HSE run on magnesium vanadium chromium oxide Mg6VCrO8 in P4/mmm, #123 finished: density of states within about 0.4 eV of the Fermi energy = 0.006 states/eV per atom, highest spin moment of any atom = 3.373 μB
PBEsol+D3(BJ) run on CeAgGe in P63mc, (11-20) surface, 9.0 Å film (remark: doubtful) finished: net magnetic moment μ = 0.33 μB per atom